DFT results

Compound  Space group  Case  Theory  Remark  Result
boron at the coincidence-lattice interface of rhodium (111) with the nitrogen-terminated (111) face of TiN  -  most stable site, solute coverage 1 atom per 1.00 nm², 16:13 coincidence cell, 13.9° rotation, TiN strained -0.4% and -0.4%  r²SCAN  an idealized interface, with no sites tried inside the TiN  r_min(B–Rh) measured from the solute 2.03 Å; Bader charge on the B solute atom 0.33 e; atomic volume of the B solute (Voronoi) 8.4 Å3
gaseous HfCp2(OMe)2  -  name: bis(cyclopentadienyl)dimethoxohafnium  binary-encounter-Bethe (BEB) theory on Hartree-Fock orbitals with an ωB97M-V threshold  not checked against measurements; Hartree-Fock's electronic state may differ from DFT's  rate coefficient for ionization by electron impact (Maxwell–Boltzmann distribution, k_BT_e = 2 eV) 1.1e-15 m³/s; rate coefficient for ionization by electron impact (Maxwell–Boltzmann distribution, k_BT_e = 3 eV) 7.8e-15 m³/s; rate coefficient for ionization by electron impact (Maxwell–Boltzmann distribution, k_BT_e = 5 eV) 4.5e-14 m³/s; rate coefficient for ionization by electron impact (Maxwell–Boltzmann distribution, k_BT_e = 10 eV) 2.3e-13 m³/s
a-AlOF  -  top Al atom (originally bonded to 4 F and 2 O) carrying 3 Br (the surface has 3 F fewer), surface: rebuilt, cell area: 1.39 nm²  r²SCAN+rVV10  a state may be metastable; one site of one small amorphous model  net Bader charge on the Al atom 2.53 e; total Bader charge on the ligands -2.36 e; outward movement of the Al atom -0.12 Å; minimum bond length of the Al atom to the surface 1.82 Å; number of unbroken bonds between the Al atom and the surface 3
SiH2Cl2(ads) → SiH2Cl(ads) + Cl(ads) on the Mo(111) surface  -  -  rev-vdW-DF2  not checked against measurements  reaction energy at infinite separation of the adsorbed species -2.18 eV
the gas-phase ion-pair formation e⁻ + Si(NH2)(OMe)3 → Si(OMe)3⁺ + NH2⁻ + e⁻  -  -  B2GP-PLYP-D3(BJ)//ωB97X-D3(BJ)  not checked against measurements  0 K thermochemical limit for the reaction 10.20 eV
amorphous Ta2O5 surface with an OH density of 4.7 nm⁻²  -  reaction MoCl5 → MoCl4* + Cl* at a full inhibitor layer of aniline (bound by aniline + OH* → C6H6N* + H2O; 3.9 per nm²), less one molecule per cell,, 1.27 nm² slab cell, gas phase at 10 Pa  transition-state theory on r²SCAN+rVV10  not checked against measurements; an unconfirmed saddle; one patch of a glass that a learned potential made; the adsorbed precursor is ionized, so this holds only at about one per cell; the slab has a lower form; with estimated vibrations  base-10 logarithm of the Arrhenius A factor for reaction from the adsorbed precursor state in s⁻¹ at 400 °C 12.0; log10 of the forward rate constant from the adsorbed state (s⁻¹) at 400 °C 7.3
Rh  Fm-3m  unsupported 0.66-nm-thick nanosheet with (111) faces, made, 3 monolayers, 300 K, transport along [10-1]  r²SCAN  not checked against measurements  ballistic-limit G/W (chemical potential shift Δμ = -0.2 eV) 18.5 G₀/nm; ballistic-limit G/W (chemical potential shift Δμ = -0.1 eV) 18.3 G₀/nm; ballistic-limit G/W (chemical potential shift Δμ = +0.1 eV) 17.0 G₀/nm; ballistic-limit G/W (chemical potential shift Δμ = +0.2 eV) 17.1 G₀/nm
C16 CuAl2  -  Si(Al) defect  PBEsol  not checked against measurements  lowest eigenvalue of the elastic dipole tensor (positive for lattice expansion) -2.7 eV; second-largest principal component of the elastic dipole tensor (positive if the defect expands the lattice) -1.9 eV; elastic dipole tensor, max. principal value (> 0 for expansion) 0.2 eV
the gas-phase dissociative electron attachment e⁻ + SeOCl → SeO + Cl⁻  -  -  PBE0-D3(BJ)//ωB97X-D3(BJ)  not checked against measurements  0 K thermochemical limit for the reaction -1.15 eV
monoclinic Ga2O3  -  Be(Ga) defect, tetrahedral Ga site, q = -1, free-carrier scattering neglected, defect concentration 1 × 10²⁰ cm⁻³, lattice parameters b < c < a  HSE06 (partly with r²SCAN force constants) + T-matrix and Boltzmann transport  the same calculation in r2SCAN missed its lab check on dopants that give free carriers; the defect's scattering is probably a little low; the change in the bonds probably reaches beyond the atoms calculated  lattice thermal conductivity along the a axis at 300 K 11.6 W/m·K; lattice thermal conductivity along the b axis at 300 K 18.0 W/m·K; lattice contribution to the thermal conductivity normal to both the a and b axes at 300 K 15.5 W/m·K
ScAl7N8  Cm  S(N) defect, ordered alloy, Wyckoff position 2a, coordinated by 4 Al at an average distance of 1.94 Å  r²SCAN  -  unpaired-spin count for q = +1 0.0; unpaired-spin count for q = 0 1
aqueous 1:1 reaction of [Y(H2O)8]³⁺ with the C6H4O2²⁻ anion yielding [Y(C6H4O2)(H2O)7]⁺ plus H2O  -  ligand, in any protonation state: catecholate  PBE0-D3(BJ)/SMD//B3LYP-D4 with no outer waters  the same calculation in ωB97M-V/SMD missed its lab check; the method's mean absolute error on like measurements is 8.8 log units  decadic logarithm of the complexation constant at 25 °C 23.3
ZrO2 (Pca2₁) doped with Si at 6.25% of the cation sublattice  -  ε = -2% (biaxial), (001) film, Zr30Si2O64 SQS supercell, uniform P reversal, spacer and polar layers trading places  PBEsol  not checked against measurements  polarisation switching barrier 9.3 meV per formula unit; energy offset of the reversed-polarization state from the starting state, without dopant migration 4.5 meV per formula unit; ferroelectric polarization P_s along c, half of the total reversal 2P_s 41.6 μC/cm²
BN  F-43m  Zr(B) defect, q = +1, n_def = 1 × 10²⁰ cm⁻³, no scattering by free carriers  HSE06 (partly with r²SCAN force constants) + T-matrix and Boltzmann transport  the same calculation in r2SCAN missed its lab check on dopants that give free carriers; the defect's scattering is probably a little low; from a small supercell, whose images affect the defect strongly  avg. phonon-defect scattering rate (ΔIFC only, f = 3 THz) 1.8 ns⁻¹; avg. phonon-defect scattering rate (ΔIFC only, f = 4 THz) 7.1 ns⁻¹; avg. phonon-defect scattering rate (ΔIFC only, f = 6 THz) 77 ns⁻¹; avg. phonon-defect scattering rate (ΔIFC only, f = 8 THz) 540 ns⁻¹; avg. phonon-defect scattering rate (ΔIFC only, f = 12 THz) 200 ns⁻¹; avg. phonon-defect scattering rate (ΔIFC only, f = 16 THz) 140 ns⁻¹
gas-phase dissociative electron attachment e⁻ + SnH(OMe)3 → SnH(OMe)2⁻ + OCH3  -  -  B2GP-PLYP-D3(BJ)//ωB97X-D3(BJ)  not checked against measurements  0 K thermochemical limit for the reaction 0.74 eV
amorphous GaZnO_x (Ga/Zn = 1/2)  -  Zn atom (bonded to 4 O at 1.92 to 2.12 Å), non-defective cell, melt-quench realization 1  r²SCAN  such values missed their lab check; a learned potential made the glass  C_Q(⁶⁷Zn) -19.9 MHz; asymmetry parameter η of the electric field gradient tensor 0.60